Computed values

formula  space group  system  functional  remark  result
Co2FeSi  Fm-3m  +0.75% biaxial strain in the (001) plane  r2SCAN  -  softest optical mode frequency at q = 0 (negative if unstable) 259.5 cm⁻¹
Sr$_2$Ru$_2$NiIrAs$_4$  C222, no. 21  biaxial ε$_∥$ = -3.6%, (010) plane  PBEsol  -  softest optical mode frequency at q = 0 (negative if unstable) 11.29 cm⁻¹
Sr$_2$AuP  R$\bar{3}$m, no. 166  -  PBEsol  -  softest optical mode frequency at q = 0 (negative if unstable) 66.54 cm⁻¹
OsO4  I-42m  at 2 GPa  r2SCAN+D3(BJ)  -  softest optical mode frequency at q = 0 (negative if unstable) 139.1 cm⁻¹
VMo$_2$Mn  F$\bar{4}$3m, no. 216  -  HSE06  -  softest optical mode frequency at q = 0 (negative if unstable) 215.1 cm⁻¹
ZnY$_2$GeO$_6$  R$\bar{3}$, no. 148  -  r2SCAN  -  softest optical mode frequency at q = 0 (negative if unstable) 77.65 cm⁻¹
antiperovskite Ca3AuN  -  +1.2% uniaxial deformation along [001]  PET-MAD-S 1.6 (machine-learned potential)  -  softest optical mode frequency at q = 0 (negative if unstable) 64.80 cm⁻¹
CdSnSe$_2$  P4/mmm, no. 123  fixed PbSnSe$_2$ cell  SevenNet-l3i5 (machine-learned potential)  -  softest optical mode frequency at q = 0 (negative if unstable) -88.74 cm⁻¹
TeSe$_2$  C2, no. 5  -  r2SCAN+D3(BJ)  -  softest optical mode frequency at q = 0 (negative if unstable) 103.1 cm⁻¹
BaCaAg$_2$As$_2$  P$\bar{3}$m1, no. 164  -  BEEF-vdW  -  softest optical mode frequency at q = 0 (negative if unstable) 37.84 cm⁻¹
Ga7Sb5As2  R3m  at 1 GPa  PBEsol  -  softest optical mode frequency at q = 0 (negative if unstable) 27.08 cm⁻¹
VCo$_3$Ga$_4$  P4/mmm, no. 123  -  r2SCAN  -  softest optical mode frequency at q = 0 (negative if unstable) 94.36 cm⁻¹
Zr$_3$NbGa$_2$N$_2$  P3m1, no. 156  fixed Ti$_3$NbGa$_2$N$_2$ cell  PBEsol  -  softest optical mode frequency at q = 0 (negative if unstable) 93.84 cm⁻¹
PdAuAgIn  Pmmm, no. 47  -  PBEsol  -  softest optical mode frequency at q = 0 (negative if unstable) 88.23 cm⁻¹; λ 0.335; electronic mean free path ℓ at 300 K 11.98 nm
zincblende cadmium selenide  -  uniaxial strain ∥ [110]: +3%  bond-order (force field)  -  softest optical mode frequency at q = 0 (negative if unstable) 222.5 cm⁻¹
Pb$_6$ZnSe$_7$  I4/mmm, no. 139  -  r2SCAN  -  softest optical mode frequency at q = 0 (negative if unstable) -118.7 cm⁻¹
GaAl$_2$BSb$_4$  R3m, no. 160  -  r2SCAN  -  softest optical mode frequency at q = 0 (negative if unstable) 42.96 cm⁻¹
TiAl3-type Pd$_3$In  -  uniaxial strain ∥ [110]: +0.75%  PBEsol  -  softest optical mode frequency at q = 0 (negative if unstable) 138.0 cm⁻¹
PtNO$_2$F$_6$  Cmmm, no. 65  at a pressure of 1.5 GPa  rVV10  -  softest optical mode frequency at q = 0 (negative if unstable) -34.12 cm⁻¹
BaPdPbSi$_2$  I4mm, no. 107  -  SevenNet-l3i5 (machine-learned potential)  -  softest optical mode frequency at q = 0 (negative if unstable) 46.00 cm⁻¹
Li$_3$Cl$_2$At  Imm2, no. 44  -  PBEsol  -  softest optical mode frequency at q = 0 (negative if unstable) 55.77 cm⁻¹; ε$_∞$ (isotropic average) 3.146; zero-frequency electronic refractive index (directional average) 1.774
CoGaGe  F-43m  -  LDA  -  softest optical mode frequency at q = 0 (negative if unstable) 192.6 cm⁻¹
OsGaAl  I4mm, no. 107  -  r2SCAN  -  softest optical mode frequency at q = 0 (negative if unstable) 179.4 cm⁻¹; isotropic average of the lattice thermal conductivity tensor at 300 K 18.74 W/(m·K); κ$_L$ (⊥ c, 300 K) 19.64 W/(m·K); κ$_{ph}$ ∥ c at 300 K 16.95 W/(m·K); lattice thermal conductivity (κ$_{xx}$ + κ$_{yy}$ + κ$_{zz}$)/3 at 300 K with one isotope per element 19.29 W/(m·K)
MgLaAu2Zn2  P-3m1  -  PBEsol  -  softest optical mode frequency at q = 0 (negative if unstable) 58.38 cm⁻¹; phonon-limited basal-plane resistivity at 300 K 26.62 μΩ·cm; e-ph resistivity at 300 K (I ∥ c) 51.37 μΩ·cm; λ 0.651; electronic mean free path ℓ at 300 K 4.990 nm
Ti4WCo3  P4/mmm  -  PET-OMat-S (machine-learned potential)  -  softest optical mode frequency at q = 0 (negative if unstable) 70.64 cm⁻¹
Ga$_3$B$_2$P$_3$Sb$_2$  R3m, no. 160  -  PET-OMAD-S (machine-learned potential)  -  softest optical mode frequency at q = 0 (negative if unstable) 34.07 cm⁻¹
Ba$_2$Zn$_2$AsSbF$_2$  P4mm, no. 99  under uniaxial strain of -1.5% in the [100] direction, other dimensions fixed  PBEsol  doubtful: the smearing may have much effect on the result  softest optical mode frequency at q = 0 (negative if unstable) 46.61 cm⁻¹
Sc$_2$AlN$_3$  P$\bar{3}$m1, no. 164  biaxial ε$_∥$ = +1.6%, (0001) plane  PBEsol  -  softest optical mode frequency at q = 0 (negative if unstable) 181.3 cm⁻¹; isotropic average of the lattice thermal conductivity tensor at 300 K 18.00 W/(m·K); κ$_L$ (⊥ c, 300 K) 17.96 W/(m·K); κ$_{ph}$ ∥ c at 300 K 18.08 W/(m·K); lattice thermal conductivity (κ$_{xx}$ + κ$_{yy}$ + κ$_{zz}$)/3 at 300 K with one isotope per element 18.00 W/(m·K)
Fr$_2$CuAgO$_4$  Amm2, no. 38  uniaxial strain ∥ [100]: +1%  PBEsol  -  softest optical mode frequency at q = 0 (negative if unstable) 42.36 cm⁻¹
YScGe$_2$  Amm2, no. 38  -  r2SCAN  -  softest optical mode frequency at q = 0 (negative if unstable) 112.8 cm⁻¹
CuAsTe  P$\bar{3}$m1, no. 164  -  PBEsol  -  softest optical mode frequency at q = 0 (negative if unstable) 38.70 cm⁻¹
EuMnSbF  Pmmn, no. 59  -  PET-OMat-S (machine-learned potential)  doubtful: it relaxed to a cell whose proportions differ from the given one's by over 8%  softest optical mode frequency at q = 0 (negative if unstable) 55.39 cm⁻¹